| Crystal | Space group | System | Theory | Remark | Result |
|---|---|---|---|---|---|
| h-BN | P6₃/mmc, no. 194 | Mg_{B}-Mg_{B} pair, at the measured lattice, charge -1, spin 1/2, about C1 symmetry, nucleus: N with 2 B at 1.40 to 1.41 Å and 1 Mg at 1.97 Å, 2.66 Å from the atom with the most spin | DD-PBE0 on HSE06 geometries | this charge is never the stable one | a_iso(¹⁴N) 16.9 MHz; dipolar hyperfine coupling T of ¹⁴N (A∥ = A_iso + 2T) 3.92 MHz; e²Qq/h (¹⁴N) -2.38 MHz; atomic spin population (Voronoi partitioning) 0.069 electrons |
| wurtzite AlN | P63mc | Be on Al's site next to C on N's site, charge +1, spin 1/2, about Cs symmetry, nucleus: N with 1 C at 1.53 Å, 1 Be at 1.68 Å and 2 Al at 2.02 Å, 1.53 Å from the atom with the most spin | HSE06 | this charge is never the stable one | a_iso(¹⁴N) 2.81 MHz; dipolar hyperfine coupling T of ¹⁴N (A∥ = A_iso + 2T) 6.68 MHz; e²Qq/h (¹⁴N) 4.20 MHz; asymmetry parameter η 0.50; atomic spin population (Voronoi partitioning) 0.118 electrons; l = 0 projected spin population in the atom's PAW sphere 0.002 electrons |